At the r²SCAN level, a NbScC2(11-20) slab in P63/mmc (4.8-Å-thick slab) shows an average nearest-neighbor distance of 1.950 Å, a z_max − z_min of the slab's atomic positions of 3.443 Å and a shortest interatomic distance d_min of 1.550 Å.

At the GGA-PBEsol level, Al2BaGe2 in I4/mmm shows an enthalpy of formation of -0.42 eV/atom.

According to HSE, a Ni5Mn(010) slab in Cmmm (15.7-Å-thick slab) (remark: doubtful: it includes the strain energy of another functional's geometry) has a surface energy per unit area of 2.00 J/m².

According to r²SCAN, an iron dopant on a cobalt site in Zn3Co2Hf3 in P31m (on 1 of 6 sublattice sites) has a substitution energy of 0.79 eV.